r2SCAN predicts that vanadium incorporated on the cobalt sublattice in chi-WCo₃ (1 in 18) has a mean density of states in a window of roughly ±0.4 eV centred on EF of 0.620 states/eV per atom, a spin polarization near EF of 0.68 % and a highest spin moment of any atom of 1.032 Bohr magnetons.